Calculated properties

r²SCAN+rVV10 run on Ni(111) clean surface, reaction SiMe3(NMe2) → SiMe3* + NMe2* (dissociative adsorption), 0.83 nm² surface cell (remark: other bonds change too; the saddle covers only part of the step; the saddle may be that of another motion) finished: R(Si-N) in the transition-state geometry, bond broken = 1.85 Å, lower bound on the imaginary frequency of the transition state = 194 cm^-1